Ga$_2$N$_3$Tl (space group Cmc2$_1$, #36) by G₀W₀@r2SCAN (with r2SCAN's spin-orbit coupling added) → computed min. direct gap (G0W0, incl. SOC) 1.28 eV, computed E$_g$,dir − E$_g$ (G0W0+SOC) 0.00 eV
Ga$_2$SrTe$_4$ (space group I422, #97) by G₀W₀@r2SCAN (with r2SCAN's spin-orbit coupling added) → computed min. direct gap (G0W0, incl. SOC) 1.62 eV, computed E$_g$,dir − E$_g$ (G0W0+SOC) 0.58 eV
Zn2Sc3In5Sn2O18 (space group P3) by G₀W₀@r2SCAN (with r2SCAN's spin-orbit coupling added) → computed min. direct gap (G0W0, incl. SOC) 4.31 eV, computed E$_g$,dir − E$_g$ (G0W0+SOC) 0.03 eV
BInO$_3$ (space group C2, #5) by G₀W₀@r2SCAN (with r2SCAN's spin-orbit coupling added) → computed min. direct gap (G0W0, incl. SOC) 5.43 eV, computed E$_g$,dir − E$_g$ (G0W0+SOC) 0.07 eV
O$_{16}$Sb$_5$Ta$_3$ (space group P1, #1) by G₀W₀@r2SCAN (with r2SCAN's spin-orbit coupling added) → computed min. direct gap (G0W0, incl. SOC) 4.56 eV, computed E$_g$,dir − E$_g$ (G0W0+SOC) 0.03 eV
Mo$_2$O$_{11}$PbSe$_2$ (space group P$\bar{1}$, #2) by G₀W₀@r2SCAN (with r2SCAN's spin-orbit coupling added) → computed min. direct gap (G0W0, incl. SOC) 4.26 eV, computed E$_g$,dir − E$_g$ (G0W0+SOC) 0.18 eV
Bi$_4$O$_{12}$Si$_2$Ti (space group I$\bar{4}$2d, #122) by G₀W₀@r2SCAN (with r2SCAN's spin-orbit coupling added) → computed min. direct gap (G0W0, incl. SOC) 5.50 eV, computed E$_g$,dir − E$_g$ (G0W0+SOC) 0.10 eV
Sr3LaAsTe2Se (space group R3m) by G₀W₀@r2SCAN (with r2SCAN's spin-orbit coupling added) → computed min. direct gap (G0W0, incl. SOC) 2.48 eV, computed E$_g$,dir − E$_g$ (G0W0+SOC) 0.43 eV
AlS (space group P6$_3$/mmc, #194) by G₀W₀@r2SCAN → computed min. direct gap (G0W0, incl. SOC) 3.75 eV, computed E$_g$,dir − E$_g$ (G0W0+SOC) 0.97 eV
GaBAs2 (space group I-42d) by G₀W₀@r2SCAN (with r2SCAN's spin-orbit coupling added) → computed min. direct gap (G0W0, incl. SOC) 1.71 eV, computed E$_g$,dir − E$_g$ (G0W0+SOC) 0.12 eV
CaPbS2 (space group R-3m) by G₀W₀@r2SCAN (with r2SCAN's spin-orbit coupling added) → computed min. direct gap (G0W0, incl. SOC) 2.30 eV, computed E$_g$,dir − E$_g$ (G0W0+SOC) 0.00 eV
GaO(OH) (space group P63mc) by G₀W₀@r2SCAN (with r2SCAN's spin-orbit coupling added) → computed min. direct gap (G0W0, incl. SOC) 6.37 eV, computed E$_g$,dir − E$_g$ (G0W0+SOC) 0.00 eV
NaSe$_2$Ta (space group P$\bar{6}$m2, #187) by G₀W₀@r2SCAN (with r2SCAN's spin-orbit coupling added) → computed min. direct gap (G0W0, incl. SOC) 1.45 eV, computed E$_g$,dir − E$_g$ (G0W0+SOC) 0.67 eV
AlCa$_2$NbO$_6$ (space group R$\bar{3}$, #148) by G₀W₀@r2SCAN (with r2SCAN's spin-orbit coupling added) → computed min. direct gap (G0W0, incl. SOC) 5.75 eV, computed E$_g$,dir − E$_g$ (G0W0+SOC) 0.10 eV
Ca$_3$Ga$_3$O$_{14}$SbSi$_2$ (space group P321, #150) by G₀W₀@r2SCAN (with r2SCAN's spin-orbit coupling added) → computed min. direct gap (G0W0, incl. SOC) 6.65 eV, computed E$_g$,dir − E$_g$ (G0W0+SOC) 0.07 eV
Be$_3$H$_4$Te$_5$Zn$_4$ (space group P$\bar{4}$, #81) by G₀W₀@r2SCAN (with r2SCAN's spin-orbit coupling added) → computed min. direct gap (G0W0, incl. SOC) 3.20 eV, computed E$_g$,dir − E$_g$ (G0W0+SOC) 0.00 eV
Cl$_{18}$KNb$_6$Y (space group R3, #146) by G₀W₀@r2SCAN (with r2SCAN's spin-orbit coupling added) → computed min. direct gap (G0W0, incl. SOC) 2.20 eV, computed E$_g$,dir − E$_g$ (G0W0+SOC) 0.00 eV
BeCs$_2$H$_6$Si (space group P3m1, #156) by G₀W₀@r2SCAN (with r2SCAN's spin-orbit coupling added) → computed min. direct gap (G0W0, incl. SOC) 5.58 eV, computed E$_g$,dir − E$_g$ (G0W0+SOC) 0.00 eV
anorpiment (As$_2$S$_3$) by G₀W₀@r2SCAN (with r2SCAN's spin-orbit coupling added) → computed min. direct gap (G0W0, incl. SOC) 3.22 eV, computed E$_g$,dir − E$_g$ (G0W0+SOC) 0.24 eV
InLiSe$_2$ (space group Fd$\bar{3}$m, #227) by G₀W₀@r2SCAN (with r2SCAN's spin-orbit coupling added) → computed min. direct gap (G0W0, incl. SOC) 2.08 eV, computed E$_g$,dir − E$_g$ (G0W0+SOC) 0.12 eV
As$_5$Ga$_2$Os$_3$ (space group I$\bar{4}$3m, #217) by G₀W₀@r2SCAN (with r2SCAN's spin-orbit coupling added) → computed min. direct gap (G0W0, incl. SOC) 0.99 eV, computed E$_g$,dir − E$_g$ (G0W0+SOC) 0.42 eV
GeHfO$_6$Sr$_2$ (space group I4/m, #87) by G₀W₀@r2SCAN (with r2SCAN's spin-orbit coupling added) → computed min. direct gap (G0W0, incl. SOC) 7.06 eV, computed E$_g$,dir − E$_g$ (G0W0+SOC) 0.00 eV
CaSe$_{12}$Th$_4$Y$_2$ (space group P$\bar{3}$1m, #162) by G₀W₀@r2SCAN (with r2SCAN's spin-orbit coupling added) → computed min. direct gap (G0W0, incl. SOC) 3.59 eV, computed E$_g$,dir − E$_g$ (G0W0+SOC) 0.18 eV
TeSe2 (space group C2) by G₀W₀@r2SCAN (with r2SCAN's spin-orbit coupling added) → computed min. direct gap (G0W0, incl. SOC) 1.13 eV, computed E$_g$,dir − E$_g$ (G0W0+SOC) 0.05 eV